formula	case	functional	remark	result
α-cristobalite SiO₂(101) with a single-silanol density of 4.9 nm⁻²	band of the antisymmetric C-H stretch of CH3 bonded to C (4 modes per cell) at the reacting site after the step O-SiMe3* + AlMe2(OiPr) → O-AlMe(OiPr)* + SiMe4 (earlier: SiMe3(NMe2) binds at O-H and loses NMe2 as HNMe2), A_cell = 1.6 nm²	DFT (PBEsol)	not checked against measurements; the product may have lower forms; rough, from few k-points	total in-plane IR intensity per cell (both components added) 47 km/mol
bare Mo(110)	band of the symmetric Mo-C stretch of CH3 bonded to three Mo (one mode per cell) at the reacting site after the step AlMe2(OiPr) → AlMe(OiPr)* + Me*, 1.1 nm² cell	r2SCAN+rVV10	not checked against measurements; the product may have lower forms	IR intensity per cell from the dynamic dipole normal to the surface 0.2 km/mol
(2×1) phase of H-covered Si(001)	band of the Ge-B stretch of BH2 bonded to two Ge (mixed with the skeletal bend at GeH bonded to B, Ge and two Si; the higher in wavenumber of 2 such; one mode per cell) at the reacting site after the step BH3(g) + H* → BH2* + H2(g) (at a surface Ge atom next to Ge), A_cell = 2.4 nm²	DFT (PBEsol)	not checked against measurements; the product may have lower forms	IR intensity per cell from the dynamic dipole normal to the surface 0.5 km/mol
bare Ir(111)	band of the antisymmetric Mo-F stretch of F bonded to Ir and Mo (one mode per cell) at the reacting site after the step MoF6 → MoF5* + F*, 1.0 nm² cell	DFT (PBEsol)	not checked against measurements; the product may have lower forms	IR intensity per cell from the dynamic dipole normal to the surface 0.0 km/mol
β-Si₃N₄(0001) covered with NH₂ (6.0 nm⁻²) and NH (6.0 nm⁻²)	band of the antisymmetric N-H stretch of NH2 bonded to Si (one mode per cell) at the reacting site before the step N-H* + N-Hf(NH2)3* → (N)2Hf(NH2)2* + NH3 (earlier: HfCl4 binds at N-H and loses Cl as HCl, then NH3 replaces the grafted group's Cl with NH2, releasing HCl (three times)), A_cell = 1.5 nm²	rev-vdW-DF2	not checked against measurements	IR intensity per cell from the dynamic dipole normal to the surface 0.4 km/mol
H₂S/zb-ZnS(110) (one molecule per top-layer Zn, 1/3 dissociated into SH and H)	band of the less bonded S-H stretch of hydrogen-bonded SH2 bonded to Zn (one mode per cell), A_cell = 1.2 nm²	r2SCAN+rVV10	not checked against measurements	IR intensity per cell from the dynamic dipole normal to the surface 0.7 km/mol
amorphous InGaZnO₄ slab bearing 6.9 OH per square nanometer of surface	band of the antisymmetric deformation of CH3 bonded to Ga (2 modes per cell) at the reacting site after the step O-GaMe2* + H2O → O-GaMe(OH)* + CH4 (earlier: GaMe3 binds at O-H and loses Me as CH4), A_cell = 1.2 nm²	DFT (PBEsol)	not checked against measurements; one small patch, and a learned potential made the glass; the product may have lower forms; rough, from few k-points	total in-plane IR intensity per cell (both components added) 3.4 km/mol
pristine Ru(0001)	band of the antisymmetric C-H stretch of CH2 bonded to C and three Ru (one mode per cell) at the reacting site before the step ZnEt* → Zn* + Et* (earlier: ZnEt2 dissociates at its bond to Et), A_cell = 1.0 nm²	DFT (PBEsol)	not checked against measurements	IR intensity per cell from the dynamic dipole normal to the surface 0.1 km/mol
OH-terminated α-Al₂O₃(0001) with 15.3 bridging OH nm⁻²	band of the antisymmetric Si-O stretch of O bonded to two Al and Si (mixed with the rock of CH3 bonded to Si; one mode per cell) at the reacting site after the step O-H* + O-SiMe2(NMe2)* → (O)2SiMe2* + HNMe2 (earlier: SiMe2(NMe2)2 binds at O-H and loses NMe2 as HNMe2), A_cell = 1.4 nm²	DFT (PBEsol)	not checked against measurements; the product may have lower forms; rough, from few k-points	total in-plane IR intensity per cell (both components added) 380 km/mol
bare monoclinic HfO2(-111)	band of the antisymmetric Hf-O stretch of O bonded to two Hf (one mode per cell) at the reacting site after the step HfCl3* → HfCl2* + Cl* (earlier: HfCl4 dissociates at its bond to Cl), 1.3 nm² cell	r2SCAN+rVV10	not checked against measurements; the product may have lower forms	IR intensity per cell from the dynamic dipole normal to the surface 130 km/mol